Computed values

- Sn4AsTe2Se in P2/m: r²SCAN+rVV10 occupation n_5s per Sn atom 1.8, mean energy of the filled tin 5s states measured from the Fermi level -6.27 eV, occupation n_5p per Sn atom 2.0, occupation n_4s per As atom 1.7, mean energy of the filled arsenic 4s states measured from the Fermi level -10.65 eV, occupation n_4p per As atom 3.6
- RbScCr2O8 in Pnma: r²SCAN formation energy from the elements -2.37 eV/atom
- LiSH in Ama2: r²SCAN electron effective mass m_e* along the b direction 0.46 m_e, m_e*[001] 0.50 m_e, a-axis electron effective mass 0.88 m_e
- TlNi2Se2 in I4/mmm: r²SCAN real permittivity ε′ at 633 nm 4.1, optical dielectric constant (imaginary part, 633 nm) 7.6